First-principles data

r2SCAN meta-GGA run on P-for-Rh substitution at the Σ5 (310)[001] symmetric tilt grain boundary in RhAl of CsCl type, substituting for Rh 1.6 Å from the boundary plane, one solute atom per 0.84 nm² (remark: not checked against measurements) finished: segregation energy from a substitutional site in bulk RhAl (negative if bound) = -1.18 eV